First-principles data

2H-MoSe$_{2}$, carriers: electrons, per-atom: 0.05 by r²SCAN -> r2SCAN-calculated critical temperature for superconductivity at an electron doping level of 0.05 per atom 8.0 K, superconducting critical temperature T$_{c}$ at an electron doping of 0.05 per atom (anisotropic theory, r2SCAN) 8.1 K, electron-phonon coupling strength calculated with r2SCAN for 0.05 added electrons per atom 0.83, logarithmic average phonon frequency ω$_{log}$ at a doping of 0.05 electrons per atom in r2SCAN 14.1 meV